DFT results

Task: estimate the r²SCAN+rVV10 result for CoSi<sub>2</sub>(111) (Si/Co/Si trilayer termination) + 8.2 Cl/nm² (adsorbed on the bare surface) (surface unit cell of 1.10 nm²) (remark: from a provisional projection).
Answer: average Si-Co back-bond ICOHP before surface modification (bonds that stay intact, surface Si that receives 1 added Cl) -2.43 eV and mean ICOHP per intact Si–Co back bond in the modified surface, surface Si carrying 1 added Cl -1.72 eV